Computed values

formula; symmetry; case; theory; density of states within about 0.2 eV of the Fermi level [states/eV per atom]
YNiGa2; Cmcm, #63; (001) facet, 13.1 Å thick film; DFT (PBEsol); 0.659